Simulation summary

According to HSE06, as a correction to r2SCAN+rVV10, the (100) surface of Rb2K4Mg3Si3Te6Se6 (Cmm2) has an ionization energy I from DFT-HSE06 of 3.42 eV and an electron affinity χ of the lowest-energy surface calculated with HSE06 of 0.84 eV.
According to DFT-r2SCAN, orthorhombic RbInO2 (210) (Pna21, No. 33) (remark: perhaps lowered by a distortion) has a surface energy of 0.8 J m-2.
According to DFT-r2SCAN, hexagonal Fe4SnSb (P-62m, No. 189) has a volume per atom of 18 A^3/atom.
At the DFT-HSE06 level, monoclinic AgSc(SeO4)2 (C2/m, No. 12) shows a calculated band-gap energy of 3.9 eV.
At the DFT-r2SCAN level, a dilute Ga solute in CaGe2 (P-3m1) shows a ΔH_sol(Ga) of -0.47 eV, an E_sol(Ga) at the solubility limit of -0.12 eV, a ΔV per Ga atom of -0.9 Å3 and a ΔH_sol(saturation) − ΔH_sol(elemental reference) of 0.35 eV.
According to r2SCAN+rVV10, rhombohedral Li14Cu12Te13 (R3, No. 146) has a mass density of 5.73 g/cm^3 and an atomization energy per atom of 3.32 eV/atom.
According to DFT-r2SCAN, layered perovskite Sr2RuO4 (I4/mmm) has an E_form of -2.4 eV/atom.
At the RPBE level, trigonal NiPt2 (0001) (P-3m1, No. 164) (slab: large) shows a hydrogen adsorption energy calculated with the RPBE functional of -0.01 eV, a sulfur adsorption energy calculated with the RPBE functional of -0.54 eV and a RPBE adsorption energy difference E_ads(H) − E_ads(S) of 0.53 eV.